Simulation summary

Q: What does r2SCAN + T-matrix give for chlorine at a substitutional site in Si-I (charge +2, 1 unpaired electron) (remark: not checked against measurements; leaves out scattering by the defect's spin or reorientation; rough, as an atom is too loosely held to be harmonic; its structure depends on the supercell's size)?
A: The ν_res, lowest resonant scattering frequency of phonons, sharp or broad, from phase shifts is 1.3 THz.